Computed values

PBEsol+SOC predicts that a (100)-oriented surface of tetragonal NpOs2Si2 (I4/mmm, #139) (t_film = 4.1 Å) has a density of states N(E) averaged over approximately E_F ± 0.2 eV of 1.436 states/eV per atom, a largest on-site spin moment of 2.163 μB and a maximum on-site orbital magnetic moment (absolute value) of 1.933 μB. r2SCAN predicts that a (11-20)-oriented surface of rhombohedral ordered ScTe0.5S0.5 (R3m, #160) (t_film = 5.6 Å) has a density of states N(E) averaged over approximately E_F ± 0.2 eV of 0.641 states/eV per atom. vdW-DF2 gives the (110) surface of MnRhSb (F-43m) (10.6 Å film) a density of states N(E) averaged over approximately E_F ± 0.2 eV of 0.687 states/eV per atom, a spin polarization near the Fermi level of 0.46 % and a largest on-site spin moment of 3.733 μB. HSE06 predicts that tetragonal MnRh5Cu2 (I4/mmm, #139) has a density of states N(E) averaged over approximately E_F ± 0.2 eV of 0.684 states/eV per atom, a spin polarization near the Fermi level of 30.49 % and a largest on-site spin moment of 4.085 μB. PBEsol gives the (101) surface of Mg5In4Al (P4/mmm) (9.4 Å film) (remark: doubtful) a density of states N(E) averaged over approximately E_F ± 0.2 eV of 0.485 states/eV per atom. PBEsol predicts that a (110)-oriented surface of tetragonal Ti3Ni2 (P4/mmm, #123) (t_film = 4.2 Å) has a density of states N(E) averaged over approximately E_F ± 0.2 eV of 1.224 states/eV per atom. LDA predicts that a (100) film of NbNiAs (about 9 Å thick, with Sb for the outermost As) has a density of states N(E) averaged over approximately E_F ± 0.2 eV of 0.689 states/eV per atom. r2SCAN predicts that a (100)-oriented surface of tetragonal RhPd4Ni4 (I4/mmm, #139) (t_film = 7.9 Å) has a density of states N(E) averaged over approximately E_F ± 0.2 eV of 0.742 states/eV per atom, a spin polarization near the Fermi level of -62.52 % and a largest on-site spin moment of 1.092 μB.